Simulation summary

Task: estimate the r²SCAN result for an O atom (bonded to 2 In and 2 Zn at 1.95 to 2.21 Å) in a-InGaZnO4 at a low density of 5.24 g/cm³ (no defects, quench #4) (remark: such values missed their lab check; a learned potential made the glass).
Answer: NQCC C_Q for ¹⁷O -2.12 MHz and quadrupole asymmetry parameter η 0.27